Simulation summary

| compound | symmetry | system | theory | result |
|---|---|---|---|---|
| chalcopyrite MgGeAs2 | - | bands: r2scan, direction: fastest, kelvin: 600, field: 100, length: 50 | Monte Carlo on r2SCAN's valleys | electron v_d,max (600 K) 0.394 10⁷ cm/s; field required for 90% of maximum electron velocity at 600 K 6.5 kV/cm; drop in electron drift velocity from its peak to its value at twice the peak field at 600 K 18 %; 600 K electron drift velocity under an applied field of 100 kV/cm 0.27 10⁷ cm/s; average electron energy at 100 kV/cm and 600 K 0.351 eV; 600 K electron v_avg from x = 0 to 50 nm under an applied field of 100 kV/cm 0.39 10⁷ cm/s |
| CaAu4Si2 | Cmmm | - | r2SCAN | net spin moment 0.00 μ_B/atom |
| Al2Ca4Si2O11 | R-3c | - | r2SCAN | modulus of elasticity in shear 90 GPa; tensile modulus 227 GPa |
| tetragonal SiS2 | - | (101)-oriented surface | r2SCAN | E_surf 0.76 J/m^2 |
| Y4TiN5 | I4/mmm | - | r2SCAN | E_form -1.84 eV/atom |
| NiRh2Zn3 intermetallic | P-3m1 | - | phonons alone in r2SCAN, at 300 K | electronic mean free path ℓ at T = 300 K calculated with r²SCAN 23.5 nm |
| Nb5W3 intermetallic | P4/mmm | - | r2SCAN | cell volume per atom 17.1 Å³/atom |
| CdGaAsS | R3m | - | r2SCAN+rVV10 | modulus of elasticity in shear 30 GPa; tensile modulus 80 GPa |
| La2Pd3Si (lanthanum palladium silicide) | R-3m | - | r2SCAN | density ρ 8.84 g/cc; E_compound − E_competing phases 122 meV atom⁻¹; cohesive energy per atom 4.95 eV/atom; DOS at the Fermi level 0.65 per eV per atom |
| Mo4Ni3 intermetallic | P6/mmm | - | r2SCAN | net spin moment 0.22 μ_B/atom |
| MgCd2ZnTe4 (magnesium cadmium zinc telluride) | I-4 | - | r2SCAN+rVV10 | density ρ 5.23 g/cc; E_compound − E_competing phases 7 meV atom⁻¹; cohesive energy per atom 2.65 eV/atom |
| Sc6CN2 | C2/m | - | anisotropic Eliashberg theory in r2SCAN | superconducting transition temperature from anisotropic Eliashberg theory with the r2SCAN functional 0.0 K |